DFT results

Task: estimate the GFN1-xTB (tight binding) result for InGaPAs (P-4m2) (-1.2% biaxial strain in the (110) plane).
Answer: V/N 24.3 Å3/atom

Task: estimate the DFT (PBE) result for Ag1 Al1 (Pmmn, orthorhombic).
Answer: calculated E_g 0.00 eV

Q: What does DFT (PBEsol) give for GeSi4C5 (I-4m2) (-2.4% uniaxial strain along [110])?
A: The electron effective mass is 0.30 m₀.

Task: estimate the TASK result for ordered Si0.5Sn0.5O2 (Cmmm, orthorhombic).
Answer: electron effective mass 0.32 m₀

Q: What does GFN1-xTB (tight binding) give for C1 Ge2 Si9 (P3m1, trigonal)?
A: The Hill-averaged shear modulus G_H is 32.25 GPa, the Young's modulus (Voigt–Reuss–Hill average) is 87.16 GPa, the c11 is 140.6 GPa, the c12 is 88.07 GPa, the c13 is 57.97 GPa and the c33 is 190.0 GPa.

Q: What does DFT (PBEsol) give for O5 Ta2 (Pmmn, orthorhombic) ((001) plane strained biaxially by +0.75%)?
A: The directional harmonic mean hole mass ⟨1/m_h*⟩⁻¹ is 2.191 m₀, the strain energy E_s is 2.468 meV atom⁻¹ and the mean biaxial stress (tension positive) is 4.207 GPa.

Q: What does vdW-DF-cx give for Co7 Ir1 (Fmmm, orthorhombic)?
A: The V/N is 11.0 Å3/atom.

Q: What does r²SCAN+D3(BJ) give for rock-salt SrO?
A: The calculated E_g (direct) is 3.833 eV.
In experiments on it, the smallest direct gap is 5.79 eV (NaCl structure, 2 K, at X).

Task: estimate the DFT (PBE) result for a sheet of GeBi2Te4 (remark: doubtful).
Answer: IP 4.63 eV

Task: estimate the DFT (PBEsol) result for Ca2 F6 Sr1 (P-3m1, trigonal).
Answer: lowest optical-branch frequency at the BZ center (negative for an imaginary mode) 95.86 cm^-1, mean clamped-ion dielectric constant 2.314, orientationally averaged refractive index in the long-wavelength limit 1.521 and signed birefringence (n_ε − n_ω) 0.003

Task: estimate the DFT (PBEsol) result for C2 N3 Nb4 Zr1 (R3m, rhombohedral) ((0001) plane strained biaxially by -1.6%).
Answer: strain perpendicular to the (0001) plane 1.560 %

Task: estimate the PET-OMat-S (machine-learned potential) result for N2 Sc1 Ti1 (P4/mmm, tetragonal) (at 15 gigapascals) (remark: without LO-TO splitting).
Answer: highest phonon wavenumber at q = 0 (without LO–TO splitting) 642 cm^-1